## reaction MoH2Cp2* → MoHCp2* + H* on Mo(110) precovered with 11.4 H per nm², simulation cell of 1.75 nm² in the surface plane
harmonic transition-state theory on optB88-vdW//rev-vdW-DF2 results
remark: the same calculation in rev-vdW-DF2 missed its lab check on clean surfaces' barriers; may be too fast, as any rise to the separated fragments isn't counted
base-10 logarithm of the reaction probability per incident gas molecule at 300 °C, if not blocked by the layer: 0.0